Simulation summary

formula; space group; system; method; remark; result
Ir(hfac)(CO)2* → Ir(CF3C(O)CC(CF3)O)(CO)2* + H* on Ir(111) with 5.6 CO nm⁻² preadsorbed; -; 1.61 nm² cell, hfac: hexafluoroacetylacetonate; harmonic transition-state theory on RPBE//rev-vdW-DF2; may be too fast, as any rise to the separated fragments isn't counted; log10(sr) at 300 °C, with sr the reactive sticking coefficient without blocking by the layer -32.7
α-quartz germanium(IV) oxide; P3_121; defect pair of a hydrogen interstitial defect and a hydrogen interstitial defect, charge +1, spin 1/2, about C1 symmetry, nucleus: O with 1 H at 0.98 Å and 2 Ge at 1.85 to 1.99 Å, 1.99 Å from the atom with the most spin; HSE06; this charge is never the stable one; "isotropic part of the ¹⁷O hyperfine tensor -44.9 MHz; A_dip(¹⁷O) (A∥ = A_iso + 2A_dip) -4.18 MHz; quadrupolar coupling constant χ of oxygen-17 8.55 MHz; asymmetry parameter η 0.34; Voronoi spin population of the atom 0.026 electrons; site-projected net spin of s character (PAW sphere) 0.005 electrons"
gaseous RhCp(CO)(NMe3); -; name: carbonyl(cyclopentadienyl)(trimethylamine)rhodium; binary-encounter-Bethe (BEB) theory on G0W0 levels//ωB97X-D3(BJ); not checked against measurements; "total electron-impact ionization cross section at 50 eV 33.7 Å²; total electron-impact ionization cross section at 70 eV 35.5 Å²; total electron-impact ionization cross section at 100 eV 34.6 Å²; total electron-impact ionization cross section at 200 eV 27.6 Å²; total electron-impact ionization cross section at 500 eV 16.3 Å²; total electron-impact ionization cross section at 1000 eV 9.90 Å²"
amorphous InGaZnO_x (In/Ga/Zn molar ratio 2/1/3); -; "O atom (neighbours Zn at 2.08 Å (which has 4 O), In at 2.11 Å (4 O), In at 2.11 Å (5 O), In at 2.35 Å (6 O); 1.98 Å from the defect) at an O vacancy (charge +2; the missing O was bonded to 2 In and 2 Zn; nearest metals Zn at 2.1 Å, In at 2.3 Å, In at 2.3 Å, Zn at 2.4 Å and Zn at 3.5 Å)"; LAK with a full core hole on r2SCAN geometries; "such values missed their lab check; a learned potential made the glass"; "E_onset(with defect) − E_onset(without defect) for the same atom's O K-edge absorption -0.38 eV; O K-edge XANES centroid shift (same atom, with defect minus without) -0.04 eV"
amorphous InGaZnO_x (In/Ga/Zn molar ratio 1/3/6); -; "O atom (bonded to 1 Ga and 2 Zn; 3.03 Å from the defect) at an O vacancy with one H 4.2 Å away (charge -1; as H on metal; the missing O was bonded to 1 Ga and 3 Zn; the metals nearest to the vacant site are Zn at 1.4 Å, Zn at 1.4 Å, Zn at 1.6 Å, Zn at 3.4 Å and Zn at 3.4 Å)"; LAK on r2SCAN geometries; "such values missed their lab check; a learned potential made the glass; metals trap two of the electrons, and in HSE06 such forms are almost never as stable as charge +1"; ¹⁷O quadrupole coupling constant (C_Q) 4.98 MHz
cobalt at the coincidence-lattice interface between Mo(110) and the N-terminated (000-1) face of wurtzite-structure AlN; -; area per solute 0.84 nm², supercell with 6:5 surface cells, rotation angle 19.5°, in-plane strains in AlN of 1.4% and -0.6%; r2SCAN; "not checked against measurements; an idealized interface, with no sites tried inside the AlN"; segregation energy at the preferred site with respect to the substitutional position in bulk Mo (negative = exothermic) -0.54 eV
V_O + 2F defect close to the Si4O5N2/Si(001) interface; -; depth in a-Si4O5N2 = 4.7 Å, relative to interface 1; HSE06; "one site in one model; its depth differs with its charge; not checked against measurements"; "total detachment energy of 2 F to free atoms at unchanged charge state 0 12.50 eV; energy gained on binding 2 isolated fluorine atoms, Fermi level at mid-gap of Si 12.50 eV; dissociation energy into 2 free F atoms, Fermi level at the CBM of Si 12.50 eV"
monoclinic La3Cd2As6; C2/m; r2SCAN-relaxed structure, b < c < a; r2SCAN + SOC + Boltzmann transport with a constant relaxation time; "the same calculation in r2SCAN missed its lab check on Hall coefficients for a constant mean free path; the mean Hall coefficient's sign depends on the scattering that is assumed; so anisotropic that a polycrystal's value can lie far from the mean; numerically unsure, as it hardly conducts in one direction"; ordinary RH at 295 K (low-field limit, directional average, negative if electron-like) 1.75 ×10⁻¹⁰ m³/C
H-capped Si0.5Ge0.5(100)-(2×1) surface (one H per dimer atom) in which 6.5 H per nm² have been exchanged for Cl; -; recoil ejection of GeCl from the surface, outward normal recoil of the whole GeCl group, 2 Ge-Ge and 1 Ge-Si bonds to the surface, Ge 2.05 Å below the highest atom, 1.22 nm² cell at 0 K; PBEsol on r2SCAN geometries; not checked against measurements; single-point removal energy of neutral GeCl with no geometry optimization 5.00 eV
decomposition of surface-bound CH3CH2I to surface-bound CH2CH2I and H on Mo(110) with 2.9 coadsorbed (CH3)3CN per nm²; -; 1.75 nm² surface supercell; harmonic transition-state theory on RPBE//rev-vdW-DF2; "the barrier may be too high, as the path starts above the reactants' lowest state; the path may rise further; only an estimate, as no saddle converged; further bonds break past the saddle; the reactant is unbound in this method, so this means little"; "log10 of the forward rate constant in s⁻¹ at 200 °C -0.8; log10 of the forward rate constant in s⁻¹ at 300 °C 1.4; log10 of the forward rate constant in s⁻¹ at 400 °C 3.0"
SiH4(a) → SiH3(a) + H(a) on Si-terminated t-MoSi2(112) predosed to a coverage of 6.5 Br atoms/nm²; -; 1.24 nm² surface supercell; harmonic transition-state theory on r2SCAN+rVV10//rev-vdW-DF2; "the same calculation in rev-vdW-DF2 missed its lab check on clean surfaces' barriers; the surface itself rearranges; the layer has a lower arrangement that the search missed; the layer rearranges into a higher form than its reference, and a lower one may exist"; "log10 of the forward rate constant in s⁻¹ at 200 °C 6.2; log10 of the forward rate constant in s⁻¹ at 300 °C 7.0; log10 of the forward rate constant in s⁻¹ at 400 °C 7.7"
amorphous In-Ga-O with In:Ga = 1:5; -; "O atom (bonded to 1 In and 2 Ga; 3.85 Å from the defect) at an O vacancy holding one H (charge -1; as H on metal; the missing O was bonded to 4 Ga; nearest metals Ga at 1.4 Å, Ga at 1.8 Å, Ga at 2.3 Å, Ga at 2.5 Å and Ga at 3.3 Å)"; HSE06 on r2SCAN geometries; "such values missed their lab check; a learned potential made the glass; it may ionize in a larger cell; metals trap two of the electrons, and in HSE06 such forms are almost never as stable as charge +1"; ¹⁷O quadrupole coupling constant (C_Q) 5.10 MHz
a single Sn adatom on Zr(0001); -; -; r2SCAN+rVV10; "this method missed its lab check on barriers; the slab's magnetism may be an artefact"; hopping diffusion barrier E_hop along the lowest-barrier direction 0.128 eV
In2O3 (amorphous); -; In atom (bonded to 6 O at 2.05 to 2.46 Å), quenched, defect-free, sample ID 7; r2SCAN with semicore states; "such values missed their lab check, which had only other elements; a learned potential made the glass; the sign means little, as η is near 1"; indium-115 quadrupolar coupling C_Q -128 MHz
V_N–H pair near the Al2O3/GaN(0001) heterointerface; -; 0.9 Å deep in GaN, interface 2, N-face (000-1) GaN/Al2O3; HSE06; "one site in one model; the passivant doesn't stay bonded at the defect"; "net spin moment, q = +3 1 Bohr magnetons; d_min of the H atom (bond to N, q = +3) 1.021 Å; partial charge of the hydrogen atom from intrinsic atomic orbitals, charge state +3 0.30 e; largest Hirshfeld atomic magnetic moment, on Ga, in charge state +3 0.19 Bohr magnetons"
Si(100)-(2×1) with Cl-saturated dimers (1 Cl on each dimer Si); -; one impact of a neutral 75 eV Ar atom, θin = 0°, aimed 0.1 Å from the topmost atom, here Cl, along a line 0.10 Å from Cl 1.9 Å above the top and 0.67 Å from Si in the top level, surface at 0 K; r2SCAN+rVV10 on r2SCAN geometries; "not checked against measurements; the slab is thin for this impact; not converged with the k-mesh; a longer run might end differently; one trajectory, not a mean"; lasting change in total energy on going from the undisturbed target and free incident particle to the relaxed target plus any departed particles at rest 17.57 eV
O vacancy in the interfacial region between an amorphous Al2O3 film and the SnO(001) substrate; -; 2.7 Å into the amorphous Al2O3 from interface 1, total charge 0, reaction: the O vacancy + H2 → 2 H on its cations; r2SCAN+rVV10; "one path at one site in one model; not checked against measurements"; "energy of the reaction-path starting point relative to the neutral site and H2 at infinite separation -0.09 eV; apparent activation energy relative to the separated neutral site and gas-phase H2 0.41 eV"
amorphous In-Zn oxide (In:Zn = 1:3); -; "In atom (bonded to 5 O; 3.97 Å from the defect) at an O vacancy (charge +2; the missing O was bonded to 4 Zn; nearest metals Zn at 1.5 Å, Zn at 1.9 Å, Zn at 2.8 Å, Zn at 2.9 Å and Zn at 3.0 Å)"; HSE06 on r2SCAN geometries; "such values missed their lab check, which had only other elements; a learned potential made the glass; includes a lasting rearrangement of the glass"; indium-115 quadrupolar coupling C_Q 131 MHz
trigonal Pt2Al3; P-3m1; defect pair of a nitrogen interstitial defect and a vacancy on the aluminum sublattice, Al vacancy at Wyckoff 1a; PBEsol; "not checked against measurements; a lower pair with a displaced host atom isn't counted; only metastable, as the same atoms are lower as a pair"; "defect formation energy relative to the lowest-energy N site at the Pt-rich limit where a native defect becomes spontaneous 1.20 eV; defect formation energy relative to the lowest-energy N site at the Al-rich limit where a native defect becomes spontaneous 4.41 eV; E_f − E_f,min for N sites at mid-range chemical potentials 2.53 eV"
short-circuited Mo(110)/Pca2_1-Hf0.5Zr0.5O2(001)/Mo(110) heterostructure; -; 8 cation planes thick, ordered alloy, bcc Mo strained to fit the film, abrupt single-domain model, polarization counted from cubic fluorite, with Ta in place of all the outermost cations and 1/2 O added for each outermost cation at its top interface, polarized toward the top interface; RPBE on r2SCAN+rVV10 geometries; the same calculation in HSE06 missed its lab check; electron barrier Φe at the interface with positive bound polarization charge 1.18 eV
Mg_i in amorphous Y2O3; -; Fermi level at the middle of the band gap; r2SCAN; "not checked against measurements; a learned potential made the glass"; most stable charge state 2 e
chlorine substituting for oxygen in amorphous indium gallium zinc oxide (In:Ga:Zn = 5:1:6); -; parent site O, CN = 4: Ga 1.87 Å, Zn 2.02 Å, Zn 2.10 Å, Zn 2.14 Å, Fermi level: CBM, references: ½Cl2, ½O2; HSE06 (relaxed in HSE06); "a learned potential made the glass; not checked against measurements; one site in one model; may include the glass's own relaxation; includes a lasting rearrangement of the glass"; formation energy in charge state +1 0.67 eV
cubic InAl3As4; P-43m; substitutional chromium impurity at the aluminum site, chemically ordered alloy; DD-RSH-CAM; this method missed its lab check on levels; "ZPL of the conduction-band-to-defect transition (initial charge state 0) 1.57 eV; lattice relaxation energy for electron capture by the 0 charge state 0.20 eV; average vibrational quantum for electron capture by a centre of charge 0 28 meV; S (Huang–Rhys, lower bound) for e⁻ capture at q = 0 7.1; classical barrier for electron capture by multiphonon emission at a center of charge 0 2.39 eV; Eem (radiative e⁻ capture, initial charge 0) 1.37 eV"
reaction H2* → 2 H* on Ni/Si-terminated NiSi(010) (axes b < a < c); -; -; harmonic transition-state theory on RPBE//rev-vdW-DF2; -; "log10 kb (s⁻¹ per site, unit coverages) at 300 °C 3.6; log10 of the probability of reaction per surface impingement from the gas at 300 °C -6.0"
amorphous InGaZnO4 of low density (5.24 g/cm³); -; "O atom (bonded to 1 In, 1 Ga and 1 Zn; 3.37 Å from the defect) at interstitial H (charge -1; as a hydroxyl; nearest metals Zn at 2.5 Å, Zn at 2.6 Å, In at 2.8 Å, Ga at 2.9 Å and Zn at 3.1 Å)"; HSE06 on r2SCAN geometries; "such values missed their lab check; a learned potential made the glass; the structure isn't a minimum in HSE06; metals trap two of the electrons, and in HSE06 such forms are almost never as stable as charge +1"; ¹⁷O quadrupole coupling constant (C_Q) -5.47 MHz
amorphous phase of Zn2SiO4; -; reaction Zn-O + H2 → Zn-H + H-O of one molecule with one Zn-O bond, at a 2.01 Å bond chosen for low product energy, attacked Zn: 5 O, leaving O: 1 Si + 2 Zn at 95° and 140° to the bond; PBE0-D3(BJ) on r2SCAN+rVV10 geometries; "the same calculation in r2SCAN+rVV10 missed its lab check on reaction energies; a learned potential made the glass; other bonds change too; the search is unsure in glasses with a metal; reducing the cations instead may be far more favourable"; reaction energy ΔE referenced to the isolated molecule and the bare glass, negative if favorable -0.66 eV
thermal ALD of NiSi2 on Si-terminated NiSi2(111) from Ni(dmap)2, then SiH3Cl; -; doses: 10 Pa for 2 s then 100 Pa for 10 s, with 5 s purges, dmap: 1-dimethylamino-2-propoxide; a mean-field microkinetic model on rev-vdW-DF2 (worse than guessing on published processes); "this model missed its lab check; growth from the precursor alone may be false; the model has no sink for the precursor's carbon, so any that stays limits growth; saturation is unsure, as dense layers rebuild the surface; no growth of NiSi2, with solid SiO2 favoured; that may be false, as this functional puts deposition too far uphill; not yet steady"; "net Ni GPC at 200 °C 0.00 atoms/nm²; net Si GPC at 200 °C 0.0058 atoms/nm²"
the reaction Al(CH3)2ClI* → Al(CH3)2I* + Cl* on Al/Cu-terminated η2-CuAl(001) (axes b < c < a); -; -; harmonic transition-state theory on optB88-vdW//rev-vdW-DF2; the same calculation in rev-vdW-DF2 missed its lab check on barriers; "log10 of the forward rate constant in s⁻¹ at 200 °C 5.7; log10 of the forward rate constant in s⁻¹ at 300 °C 6.9; log10 of the forward rate constant in s⁻¹ at 400 °C 7.7; log10 kb (s⁻¹ per site, unit coverages) at 300 °C 5.4"
alpha-cristobalite SiO2 (101) surface carrying 4.9 × 10¹⁴ single silanols/cm²; -; "band of the O-H stretch of hydrogen-bonded OH bonded to Si (the lower in wavenumber of 2 such; 2 modes per cell) at the reacting site after the step Ge-O-H* + HfCl4 → Ge-O-HfCl3* + HCl (earlier: GeCl4 binds at O-H and loses Cl as HCl, then H2O replaces the grafted group's Cl with OH, releasing HCl (three times)), 1.6 nm² supercell"; rev-vdW-DF2; "such values missed their lab check in r2SCAN+rVV10; the product may have lower forms"; harmonic band position averaged over modes with intensities as weights 3327 cm^-1
CoAl; Pm-3m; randomly placed Al vacancies, 11.8 per 100 lattice sites, or 24% of the Al sites, begun with parallel moments, atoms at rest, averaged over directions, two spin channels in parallel; LDA + Kubo-Greenwood on PBEsol geometries; "over 15% unsure, as the sampled cells differ; spin mixing could raise it; not fully relaxed"; "residual resistivity ρ0 88.3 micro-ohm cm; residual resistivity per unit defect concentration 7.5 μΩ cm per % of sites"
reaction SiH3Cl* → SiH2Cl* + H* on Si-terminated C54-TiSi2(111) precovered with 3.9 (Cp) per nm²; -; 1.82 nm² surface supercell; RPBE//rev-vdW-DF2; "the layer has a lower arrangement that the search missed; the barrier may be too high, as the path starts above the reactants' lowest state; the path may rise further; only an estimate, as no saddle converged"; transition-state energy relative to the gas-phase reactant 1.28 eV
the aqueous cleavage of the Si-O bond of Si(OH)3-OAl(OH)2(H2O) (a cluster model of a silicate of Al) by water; -; 3 further explicit waters, in pure water, associative path; ωB97M-V/SMD//B3LYP-D4; "this method missed its lab check; the change with temperature is unreliable; the metal has fewer neighbors than in many solids, so may react far more easily than its film; the metal may hold too few waters; forms with a further bridge, which can be much lower, were left out"; "Gibbs free energy barrier at 80 °C (largest rise from the reactants or any preceding minimum) 71.9 kJ/mol; log10 k (Eyring, per bond, k in s⁻¹, 80 °C, pure water) 2.2; Gibbs free energy barrier at 160 °C (largest rise from the reactants or any preceding minimum) 81.2 kJ/mol; log10 k (Eyring, per bond, k in s⁻¹, 160 °C, pure water) 3.2"